ωB97M-V//ωB97X-D3(BJ) gives gaseous WCl3Br2 (name: dibromotrichlorotungsten) a W 5d weight in the hole orbital created by vertical ionization of 62 %, a Cl 3p weight in the hole orbital created by vertical ionization of 21 %, a Br 4p weight in the hole orbital created by vertical ionization of 14 % and an RMS radius of the vertically ionized orbital of 1.8 Å. ωB97M-V//ωB97X-D3(BJ) predicts that gaseous WHCl4 (name: tetrachlorohydridotungsten) has a W 5d weight in the hole orbital created by vertical ionization of 63 %, a Cl 3p weight in the hole orbital created by vertical ionization of 34 % and an RMS radius of the vertically ionized orbital of 1.7 Å. ωB97M-V//ωB97X-D3(BJ) predicts that gaseous WCl (name: tungsten monochloride) has a W 5d weight in the hole orbital created by vertical ionization of 79 %, a Cl 3p weight in the hole orbital created by vertical ionization of 17 %, a proportion of the orbital vacated on vertical ionisation lying outside the occupied shells of the free atoms of 4 % and an RMS radius of the vertically ionized orbital of 1.5 Å. ωB97M-V//ωB97X-D3(BJ) gives gaseous WO2Br (name: bromodioxotungsten) a W 5d weight in the hole orbital created by vertical ionization of 57 %, a W 6s weight in the hole orbital created by vertical ionization of 26 %, an O 2p weight in the hole orbital created by vertical ionization of 11 % and an RMS radius of the vertically ionized orbital of 1.4 Å.